Calculated properties

W2C (ditungsten carbide) (space group P-31m, trigonal), O interstitial (O_i), P_O2 = 1 bar, solid solution only, compounds not considered by r2SCAN+rVV10 on rescaled r2SCAN geometries (remark: not checked against measurements) → log10 of the equilibrium concentration of dissolved O in atoms per host atom at 800 °C -2.3
TaSi2 (tantalum disilicide) (space group P6222, hexagonal), O interstitial (O_i), P_O2 = 1 bar, solid solution only, compounds not considered by RPBE on rescaled r2SCAN geometries (remark: not checked against measurements) → log10 of the equilibrium concentration of dissolved O in atoms per host atom at 100 °C -10.5, log10 of the equilibrium concentration of dissolved O in atoms per host atom at 400 °C -7.8, log10 of the equilibrium concentration of dissolved O in atoms per host atom at 800 °C -6.5
MoN (molybdenum mononitride) (space group Pnma, orthorhombic), O interstitial (O_i), O on the N site with the host atom pushed off it, p(O2) = 1 bar, assuming no compound formation by r²SCAN (remark: not checked against measurements; the defect's cell may have distorted, which slightly raises its energy; the lowest interstitial has a host atom off its site, which may take a high barrier to reach; in the undisturbed crystal it would dissolve less, bind to vacancies much more strongly and perhaps move faster) → log10 of the equilibrium concentration of dissolved O in atoms per host atom at 100 °C -16.0, log10 of the equilibrium concentration of dissolved O in atoms per host atom at 400 °C -10.8, log10 of the equilibrium concentration of dissolved O in atoms per host atom at 800 °C -8.4